Within PBEsol, the (100) surface of Sc2Cu2Zn3 (space group C2/m) (4.2 Å film) is found to have a surface energy per unit area of 1.49 J/m^2.
Within r2SCAN, ScYTe (100) (space group P4/nmm, #129) (slab thickness = 12.6 Å) is found to have an electron work function of 3.33 eV.
Ir<sub>4</sub>Cr (001) (space group I4/m, #87) (slab thickness = 9.4 Å) was studied in r2SCAN+rVV10, where its net magnetic moment μ equals 0.43 μB per atom.
Within HSE06, ZnSr<sub>2</sub>Ba<sub>2</sub> (space group I4/mmm, #139) is found to have a formation energy from the elements of -0.07 eV atom⁻¹.
Within r2SCAN+SOC, a neutral Mg-on-Zr antisite defect (Mg<sub>Zr</sub>) (12-fold site) in Bi<sub>2</sub>Zr<sub>6</sub>Mg (space group P31m, #157) (27-atom supercell, referenced to the pure elements) (remark: doubtful: it includes the strain energy of another functional's geometry) is found to have a defect formation enthalpy ΔH<sub>f</sub> of 0.36 eV.
Within PBEsol, AgScCs<sub>2</sub>F<sub>6</sub> (space group Fm-3m, #225) is found to have an isotropic shear modulus μ (Hill approximation) of 13.69 GPa, a Hill-averaged Young's modulus of 37.57 GPa, a Hill-averaged Poisson ratio of 0.372, a longitudinal wave velocity of the polycrystalline aggregate of 3.669 km/s, a transverse sound velocity v<sub>t</sub> of the polycrystalline aggregate of 1.657 km/s and a Debye temperature Θ<sub>D</sub> from the average sound velocity of 213.3 K.
Within PET-OMat-S (machine-learned potential), the (111) surface of Rh3Ga (space group Pm-3m) (13.1 Å film) is found to have a surface energy per unit area of 1.53 J/m^2.
Cu substituting for Mg (Cu<sub>Mg</sub>) in Rh<sub>3</sub>MgB (space group C2, #5) (1 of 6 replaced) was studied in optB86b-vdW, where its density of states N(E) averaged over approximately E<sub>F</sub> ± 0.4 eV equals 0.677 states/eV per atom.
Within PBEsol, Zn<sub>2</sub>AgBa (11-20) (space group R3m, #160) (slab thickness = 4.5 Å) is found to have an electron work function of 3.03 eV.
Within PBEsol, Pd<sub>3</sub>Co<sub>3</sub>Fe (010) (space group Imm2, #44) (slab thickness = 8.9 Å) is found to have a mean nearest-neighbour distance of 2.473 Å, a slab thickness between the outermost nuclei of 7.371 Å and a shortest interatomic distance of 2.315 Å.
ordered TaW<sub>0.5</sub>Mo<sub>0.5</sub>P<sub>2</sub> (11-20) (space group P-6m2, #187) (slab thickness = 6.5 Å) was studied in r2SCAN+rVV10, where its density of states N(E) averaged over approximately E<sub>F</sub> ± 0.2 eV equals 0.875 states/eV per atom.
Mg substituting for Si (site 2 of 2) in coesite (SiO2) (space group C2/c) (1 in 8) was studied in HSE06, where its ΔE<sub>sub</sub> equals 7.19 eV.
HfGeO4 (space group P4/nbm) was studied in PBEsol, where its mean clamped-ion dielectric constant equals 4.841, its photon energy at which the absorption coefficient reaches 10 μm⁻¹ equals 4.106 eV, its reflectance at 589 nm equals 15.19 %, its index of refraction at 589 nm equals 2.277, its k at 589 nm equals 0.000 and its direction-averaged n(0) equals 2.200.
Within HSE06, NiPtBa<sub>6</sub> (10-10) (space group P-31c, #163) (slab thickness = 13.2 Å) is found to have an electron work function of 2.28 eV.
Within HSE06, the neutral S vacancy (V<sub>S</sub>) (site 2 of 2) in Pb<sub>7</sub>S<sub>3</sub>Se<sub>4</sub> (space group C2/m, #12) (28-atom supercell, referenced to the pure elements) (remark: doubtful: it includes the strain energy of another functional's geometry) is found to have a defect formation enthalpy ΔH<sub>f</sub> of 2.27 eV.
GeBiSbTe₄ (space group P2) was studied in r2SCAN, where its computed HOMO-LUMO gap equals 0.062 eV.
IrKTeSe (space group C2/m, #12) was studied in HSE06 (remark: doubtful: it includes the strain energy of another functional's geometry), where its E<sub>mix</sub> (ref. KIrTe<sub>2</sub> and KIrSe<sub>2</sub>, both R-3m) equals 30.47 meV/atom.
Within r2SCAN, W<sub>4</sub>VSi<sub>3</sub> (100) (space group I4/mcm, #140) (slab thickness = 9.6 Å) is found to have a surface energy per unit area of 3.08 J/m^2.
Within PBEsol, Y<sub>4</sub>SiAs<sub>2</sub>Se (space group I-4m2, #119) is found to have a density of states N(E) averaged over approximately E<sub>F</sub> ± 0.4 eV of 0.190 states/eV per atom.
Within HSE06, Y<sub>4</sub>N<sub>2</sub>STe<sub>2</sub> (space group C2/m, #12) is found to have a photon energy at which the absorption coefficient reaches 10 μm⁻¹ of 3.161 eV, a reflectance at 589 nm of 23.66 %, an index of refraction at 589 nm of 2.885, a k at 589 nm of 0.156, an index of refraction at 193 nm of 2.156 and a k at 193 nm of 1.836.
Ge substituting for N (site 2 of 3) in Ba2VN3 (space group Cmce) (1 in 12) was studied in RS-DDH, where its computed widest DOS gap near the Fermi level E<sub>F</sub> equals 0.663 eV, its computed HOMO-LUMO gap equals 0.000 eV, its net spin magnetisation per cell equals 1 Bohr magnetons and its largest atomic spin magnetic moment equals 0.285 Bohr magnetons.
Within PBEsol+DMFT, Si substituting for Ge (Si<sub>Ge</sub>) in spinel GeCu<sub>2</sub>O<sub>4</sub> (1 of 4 replaced) is found to have a largest long-lived d-shell local moment in the paramagnetic state of 0.856 Bohr magnetons and a max. d-shell μ<sub>inst</sub> of 0.939 Bohr magnetons.
Fe substituting for Ti (Fe<sub>Ti</sub>) (15-fold site) in hexagonal pentatitanium trisilicide (1 of 20 replaced) was studied in MVS, where its density of states N(E) averaged over approximately E<sub>F</sub> ± 0.4 eV equals 0.704 states/eV per atom, its net spin magnetisation per cell equals 0.025 Bohr magnetons and its largest atomic spin magnetic moment equals 0.044 Bohr magnetons.
Within r2SCAN, Ni<sub>4</sub>CoFe<sub>2</sub> (110) (space group I4/mmm, #139) (slab thickness = 7.0 Å) is found to have a density of states N(E) averaged over approximately E<sub>F</sub> ± 0.2 eV of 0.921 states/eV per atom, a spin polarisation in the vicinity of the Fermi level of -66.37 % and a largest atomic spin magnetic moment of 3.245 Bohr magnetons.
Within PBEsol, the neutral Mg vacancy (V<sub>Mg</sub>) in Ga<sub>3</sub>Pd<sub>2</sub>RhMg<sub>3</sub> (space group P-62m, #189) (27 atoms per supercell) is found to have a density of states N(E) averaged over approximately E<sub>F</sub> ± 0.4 eV of 0.419 states/eV per atom.
Within optPBE-vdW, the (110) surface of Mg2NiCu (space group Fm-3m) (8.7 Å film) is found to have a surface energy per unit area of 1.11 J/m^2.
Within r2SCAN+D3(BJ), a neutral S-on-Se antisite (site 1 of 3) in Ga8Se3S5 (space group P1) (32-atom cell) is found to have a mean outward displacement of first-shell atoms from the defect site of -0.030 Å and a maximum host-atom displacement Δr<sub>max</sub> of 0.032 Å.
Ge substituting for Ga in NbPt9Ga2 (space group P4/mmm) (1 in 4) was studied in HSEsol, where its density of states N(E) averaged over approximately E<sub>F</sub> ± 0.4 eV equals 0.278 states/eV per atom.
Within r2SCAN, Zr substituting for vanadium (Zr<sub>V</sub>) in VSc<sub>3</sub>O<sub>7</sub> (space group C222<sub>1</sub>, #20) (1 of 4 replaced) is found to have a ΔE<sub>sub</sub> of -0.15 eV.
Within optB88-vdW, RhY<sub>3</sub>Si<sub>3</sub> (space group P-1, #2) is found to have a density of states N(E) averaged over approximately E<sub>F</sub> ± 0.4 eV of 0.602 states/eV per atom.
Within LDA, a neutral native Sc interstitial (Sc<sub>i</sub>) in Sc<sub>3</sub>Si<sub>5</sub> (space group P31m, #157) (24 atoms per supercell) (remark: doubtful: the average over energy may be far from the value at the Fermi level itself, and can even change the other way) is found to have a density of states N(E) averaged over approximately E<sub>F</sub> ± 0.4 eV of 0.442 states/eV per atom.
A thin film exposing the (100) face of TiSrN<sub>2</sub> (t ≈ 10 Å, outermost Ti atoms replaced with Hf) was studied in LDA, where its computed E<sub>gap</sub> equals 0.97 eV.